lutetium indium gallium oxide (LuInGa$_2$O$_6$) in P-3m1, No. 164, biaxial ε$_∥$ = -3%, (0001) plane by PET-OMat-S (machine-learned potential) → E(ε) − E(0) 18.64 meV atom⁻¹, direction-averaged in-plane stress σ$_{ip}$ (positive for tension) -8.798 GPa
Hf4Se7Te in Pm, +3% biaxial strain in the (001) plane, other dimensions held by PBE+D3(BJ) → E(ε) − E(0) 16.04 meV atom⁻¹, direction-averaged in-plane stress σ$_{ip}$ (positive for tension) 3.292 GPa
Bi3SbPO4Cl in Cm, +2.4% biaxial strain in the (001) plane, other dimensions held by PBE → E(ε) − E(0) 6.959 meV atom⁻¹, direction-averaged in-plane stress σ$_{ip}$ (positive for tension) 2.537 GPa
FeNi$_2$TeO$_6$ in R3, No. 146, +2% biaxial (0001) strain at constant perpendicular cell length by PET-OMat-S (machine-learned potential) (remark: not the ground state) → E(ε) − E(0) 10.02 meV atom⁻¹, direction-averaged in-plane stress σ$_{ip}$ (positive for tension) 6.945 GPa
manganese cobalt germanide (MnCoGe) in P6$_3$/mmc, No. 194, biaxial ε$_∥$ = -1%, (0001) plane by PET-OMat-S (machine-learned potential) → E(ε) − E(0) 2.846 meV atom⁻¹, direction-averaged in-plane stress σ$_{ip}$ (positive for tension) -3.774 GPa
hexagonal CsMgCl3 in P63/mmc, -1.5% biaxial strain in the (0001) plane by revTPSS → E(ε) − E(0) 1.622 meV atom⁻¹, direction-averaged in-plane stress σ$_{ip}$ (positive for tension) -0.505 GPa
Mn2NiO3 in P-3m1, -2.4% uniaxial strain along [0001], other dimensions held by PBEsol (remark: doubtful) → E(ε) − E(0) 9.192 meV atom⁻¹
alpha-Ta$_2$C in P-3m1, No. 164, +2% biaxial (0001) strain at constant perpendicular cell length by PET-OMat-S (machine-learned potential) → E(ε) − E(0) 17.82 meV atom⁻¹, direction-averaged in-plane stress σ$_{ip}$ (positive for tension) 9.803 GPa
intermetallic AuAg$_3$In$_4$ in P3m1, No. 156, ε_[0001] = +2.4%, uniaxial by CHGNet 0.3.0 (machine-learned potential) → E(ε) − E(0) 0.540 meV atom⁻¹, uniaxial stress σ (positive in tension) 0.329 GPa
Cr2Fe2C in P4/mmm, +2% uniaxial strain along [001], other dimensions held by PBE (remark: doubtful) → E(ε) − E(0) 6.704 meV atom⁻¹, uniaxial stress σ (positive in tension) 10.83 GPa
HfNb4C5 in R-3m, -1.2% biaxial strain in the (0001) plane by r²SCAN+rVV10 → E(ε) − E(0) 6.660 meV atom⁻¹, direction-averaged in-plane stress σ$_{ip}$ (positive for tension) -7.709 GPa
In6TeSSe4, isolated sheet, +3.2% in-plane uniaxial strain perpendicular to the shortest lattice vector, other dimensions fixed by PET-MAD-S 1.6+D3(BJ) (machine-learned potential) → E(ε) − E(0) 5.762 meV atom⁻¹, in-plane uniaxial stress (+ tensile, − compressive) 1.588 N/m
iron nickel germanide (FeNiGe$_2$) in Pmc2$_1$, No. 26, biaxial ε$_∥$ = -0.75%, (001) plane by PET-OMat-S (machine-learned potential) → E(ε) − E(0) 0.754 meV atom⁻¹, direction-averaged in-plane stress σ$_{ip}$ (positive for tension) -1.226 GPa
intermetallic Fe$_2$CoNi in P4/mmm, No. 123, biaxial ε$_∥$ = -0.75%, (001) plane by PET-OMat-S (machine-learned potential) → E(ε) − E(0) 0.763 meV atom⁻¹, direction-averaged in-plane stress σ$_{ip}$ (positive for tension) -1.361 GPa
LiFeP$_2$O$_7$ in P2$_1$, No. 4, biaxial ε$_∥$ = +3%, (001) plane by CHGNet 0.3.0 (machine-learned potential) → E(ε) − E(0) 5.431 meV atom⁻¹, direction-averaged in-plane stress σ$_{ip}$ (positive for tension) 2.380 GPa
ordered Hf$_{0.75}$Zr$_{0.25}$Se$_2$ in P2/m, No. 10, biaxial ε$_∥$ = +1.5%, (100) plane by PBE+D3(BJ) → E(ε) − E(0) 4.439 meV atom⁻¹, direction-averaged in-plane stress σ$_{ip}$ (positive for tension) 1.966 GPa
HfZrTiGeO8 in I-4, -1.5% uniaxial strain along [001] by PBEsol → E(ε) − E(0) 2.269 meV atom⁻¹, uniaxial stress σ (positive in tension) -4.428 GPa
Al$_2$Ga$_2$P$_3$As in Pm, No. 6, uniaxially strained by +1.6% along [100], zero transverse strain by PET-OMAD-S (machine-learned potential) → E(ε) − E(0) 2.564 meV atom⁻¹, uniaxial stress σ (positive in tension) 2.427 GPa
InGaPAs in P3m1, -1.2% biaxial strain in the (0001) plane by GFN1-xTB (tight binding) → E(ε) − E(0) 2.706 meV atom⁻¹, direction-averaged in-plane stress σ$_{ip}$ (positive for tension) -1.519 GPa
sodium lithium hydride (NaLi$_2$H$_3$) in P-3m1, No. 164, ε_[11-20] = +2%, uniaxial by PBE → E(ε) − E(0) 0.786 meV atom⁻¹, uniaxial stress σ (positive in tension) 1.226 GPa
ordered In$_{0.5}$Ga$_{0.5}$N in P3m1, No. 156, ε_[1-100] = +1.2%, uniaxial by GFN1-xTB (tight binding) → E(ε) − E(0) 0.688 meV atom⁻¹, uniaxial stress σ (positive in tension) 1.232 GPa
2H-CuInO2 in P63/mmc, +1.2% shear strain between [11-20] and [0001] by PBE → E(ε) − E(0) 0.131 meV atom⁻¹, shearing stress 0.225 GPa
AlB$_2$P$_2$As in Imm2, No. 44, ε_[010] = -3%, uniaxial by PBEsol → E(ε) − E(0) 10.22 meV atom⁻¹, uniaxial stress σ (positive in tension) -7.416 GPa
wurtzite InAs, biaxial ε$_∥$ = -2.4%, (11-20) plane by LDA → E(ε) − E(0) 10.67 meV atom⁻¹, direction-averaged in-plane stress σ$_{ip}$ (positive for tension) -2.570 GPa
SnS2, sheet, +0.75% biaxial strain in its plane by PW91 → E(ε) − E(0) 1.163 meV atom⁻¹, avg. in-plane σ$_{2D}$ (tension > 0) 0.601 N/m
zincblende Si$_{0.5}$Ge$_{0.5}$, biaxial ε$_∥$ = -1.5%, (001) plane by r2SCAN → E(ε) − E(0) 5.263 meV atom⁻¹, direction-averaged in-plane stress σ$_{ip}$ (positive for tension) -2.557 GPa
sodium lithium tantalum oxide (NaLiTa$_2$O$_4$) in P-3m1, No. 164, +1.6% biaxial (0001) strain at constant perpendicular cell length by PBE → E(ε) − E(0) 8.213 meV atom⁻¹, direction-averaged in-plane stress σ$_{ip}$ (positive for tension) 7.834 GPa
ordered WSe$_{1.25}$Te$_{0.75}$ in P3m1, No. 156, ε_[1-100] = -1.5%, uniaxial by PET-OMat-S+D3(BJ) (machine-learned potential) → E(ε) − E(0) 2.294 meV atom⁻¹, uniaxial stress σ (positive in tension) -2.327 GPa
Pb$_2$SnSSe$_2$ in Immm, No. 71, ε_[100] = -1.5%, uniaxial by PBEsol → E(ε) − E(0) 1.176 meV atom⁻¹, uniaxial stress σ (positive in tension) -0.902 GPa
epsilon-FeSi in P213, +2% biaxial strain in the (111) plane, other dimensions held by PBE → E(ε) − E(0) 13.66 meV atom⁻¹, direction-averaged in-plane stress σ$_{ip}$ (positive for tension) 9.671 GPa
8H-ZnS, ε_[0001] = +1.5%, uniaxial by SevenNet-0 (machine-learned potential) → E(ε) − E(0) 1.471 meV atom⁻¹, uniaxial stress σ (positive in tension) 1.560 GPa
ordered Cd$_{0.5}$Zn$_{0.5}$O in R3m, No. 160, +2% biaxial (0001) strain at constant perpendicular cell length by PBEsol → E(ε) − E(0) 8.667 meV atom⁻¹, direction-averaged in-plane stress σ$_{ip}$ (positive for tension) 5.022 GPa